{"compound": "MoSi2", "space_group": "I4/mmm", "system": "free-standing 2.94 nm thick (110) film, 13 atomic layers, with 5.6 H atoms/nm² adsorbed in an ordered layer on the top face, 300 K, current along [1-1-1], by projection on atomic spheres", "method": "r²SCAN", "fraction of the ballistic conductance carried by the adsorbed H atoms [%]": 0.2, "ballistic conductance projected onto layer 1 from the top (Mo + Si), normalized to the total [%]": 26.1, "ballistic conductance projected onto layer 2 from the top (Mo + Si), normalized to the total [%]": 3.1, "ballistic conductance projected onto layer 3 from the top (Mo + Si), normalized to the total [%]": 3.6, "ballistic conductance projected onto layer 4 from the top (Mo + Si), normalized to the total [%]": 4.2, "ballistic conductance projected onto layer 5 from the top (Mo + Si), normalized to the total [%]": 4.3}